First-principles data

Crystal & Symmetry & Case & Theory & Remark & Substitution energy [eV] \\
\hline
trigonal NbSi₃C₄ & P3m1, No. 156 & substitutional Ga impurity at the Nb site, 1 in 4 & DFT (r2SCAN) & doubtful & -0.12 \\
rhombohedral CoSi₂ (cobalt silicide) & R3̄m, No. 166 & substitutional Pt impurity at the Co site, under -1% of biaxial strain in the (111) plane, 1 in 8 & SCAN & doubtful: it includes the strain energy of another functional's geometry & -0.54 \\
trigonal CdZn₂Se₃ (cadmium zinc selenide) & P3m1, No. 156 & substitutional Bi impurity at the Se site (next to 3 Cd and 1 Zn), 1 in 12 & DFT (LDA) & - & 2.53 \\
triclinic GeSi₅ & P1̄, No. 2 & substitutional Al impurity at the Ge site, 1 in 4 & rSCAN & doubtful: it includes the strain energy of another functional's geometry & 0.78 \\
rhombohedral ordered MgS₀.₂₅Se₀.₇₅ & R3m, No. 160 & substitutional Sb impurity at the Se site (site 1 of 3), 1 in 12 & DFT (LDA) & - & 3.39 \\
monoclinic HfZrTi₂S₈ (hafnium zirconium titanium sulfide) & Pm, No. 6 & substitutional Bi impurity at the Ti site (site 1 of 2), 1 in 4 & DFT (r2SCAN) & doubtful: it includes the strain energy of another functional's geometry & 4.29 \\
hexagonal CrFeB₄ (chromium iron boride) & P6̄m2, No. 187 & substitutional Ni impurity at the Fe site, 1 in 4 & DFT-PBEsol & - & 0.92 \\
tetragonal NbW₂CrP₂ (niobium tungsten chromium phosphide) & P4mm, No. 99 & substitutional Ti impurity at the Nb site, 1 in 4 & DFT (r2SCAN) & doubtful: it includes the strain energy of another functional's geometry & -0.48 \\
Si5Ge4Sn & Imm2 & C substituting for Ge (next to 4 Ge), 1 in 20 & PET-OMAD-S (machine-learned potential) & - & 1.86 \\
LuFe2 & Fd-3m & Cu substituting for Fe, 1 in 16 & DFT-PBEsol & - & 0.30 \\
orthorhombic LaAlO₃ (lanthanum aluminum oxide) & Imma, No. 74 & substitutional Zn impurity at the Al site, 1 in 8 & DFT (r2SCAN) & - & 6.67 \\
orthorhombic ordered Ge₁.₅Si₁.₅N₄ & Imm2, No. 44 & substitutional In impurity at the Ge site (4-fold site), 1 in 6 & PET-OMat-S+D3(BJ) (machine-learned potential) & - & 2.69 \\
Zn6SSe5 & P3m1 & P substituting for S, 1 in 4 & DFT-PBE & doubtful: it includes the strain energy of another functional's geometry & 2.08 \\
Zn3S2Se & P3m1 & Cl substituting for Se (site 1 of 2), 1 in 8 & PET-OMat-S (machine-learned potential) & - & 0.02 \\
Cu2HgBr4 & I-42m & Ag substituting for Hg, 1 in 5 & DFT-PBEsol & - & 0.14 \\
trigonal InAlPAs & P3m1, No. 156 & substitutional Si impurity at the Al site (site 1 of 3), 1 in 9 & PBE+D3 & doubtful: it includes the strain energy of another functional's geometry & 1.51 \\
Ru2CoNiAl4 & R-3m & Mn substituting for Ru, 1 in 8 & DFT-PBEsol & - & 1.32 \\
rhombohedral HfSiC₂ & R3m, No. 160 & substitutional Nb impurity at the Hf site, under +2.25% of biaxial strain in the (0001) plane (on the ordered crystal's own axes), 1 in 7 & PET-OMat-S (machine-learned potential) & - & 0.47 \\
rhombohedral In₂AlGaO₆ (indium aluminum gallium oxide) & R3, No. 146 & substitutional Pb impurity at the Al site, 1 in 4 & PBE+D3(BJ) & doubtful: it includes the strain energy of another functional's geometry & 6.70 \\
AlSb & F-43m & Ga substituting for Al, 1 in 16 & DFT-PBEsol & - & 0.01 \\
rhombohedral PbMgSeTe & R3m, No. 160 & substitutional Al impurity at the Pb site, 1 in 7 & DFT (LDA) & doubtful: it includes the strain energy of another functional's geometry & 0.66 \\
monoclinic Ti₆CN₅ & P2/m, No. 10 & substitutional Pb impurity at the Ti site (site 2 of 4), 1 in 12 & DFT (r2SCAN) & doubtful: it includes the strain energy of another functional's geometry & 9.34 \\
TiSi & Cmmm & W substituting for Ti, 1 in 16 & DFT-PBE & doubtful: it includes the strain energy of another functional's geometry & 1.34 \\
rhombohedral Pt₂Bi₃Sb (platinum bismuth antimonide) & R3̄, No. 148 & substitutional Pb impurity at the Sb site, 1 in 4 & MACE-MPA-0 (machine-learned potential) & - & 0.44 \\